With r²SCAN with spin-orbit coupling, we obtain for Pd$_2$PbSb (palladium lead antimonide) [P$\bar{6}$m2] an average band spin splitting at the Fermi energy calculated with r2SCAN of 74 meV. Calculations on intermetallic Ba$_2$PtBi$_2$ [Imm2] with r²SCAN with spin-orbit coupling yield an average band spin splitting at the Fermi energy calculated with r2SCAN of 138 meV. Calculations on Hf$_6$NiSb$_2$ (hafnium nickel antimonide) [P$\bar{6}$2m] with r²SCAN with spin-orbit coupling yield an average band spin splitting at the Fermi energy calculated with r2SCAN of 28 meV. Calculations on MgPtGe (magnesium platinum germanide) [F$\bar{4}$3m] with r²SCAN with spin-orbit coupling yield an average band spin splitting at the Fermi energy calculated with r2SCAN of 227 meV. Calculations on intermetallic RbAgPb$_3$ [I4mm] with r²SCAN with spin-orbit coupling yield an average band spin splitting at the Fermi energy calculated with r2SCAN of 230 meV. Calculations on CuPdTe3 [R3m] with r²SCAN with spin-orbit coupling yield an average band spin splitting at the Fermi energy calculated with r2SCAN of 74 meV. Calculations on intermetallic Hf$_2$Ni$_2$Bi$_3$ [R3m] with r²SCAN with spin-orbit coupling yield an average band spin splitting at the Fermi energy calculated with r2SCAN of 119 meV. With r²SCAN with spin-orbit coupling, we obtain for ScTaNi₂Si₂ [Pmn2₁] an average band spin splitting at the Fermi energy calculated with r2SCAN of 25 meV. With r²SCAN with spin-orbit coupling, we obtain for ullmannite-type PdSbTe an average band spin splitting at the Fermi energy calculated with r2SCAN of 33 meV. Calculations on LaNiC2 [Amm2] with r²SCAN with spin-orbit coupling yield an average band spin splitting at the Fermi energy calculated with r2SCAN of 57 meV.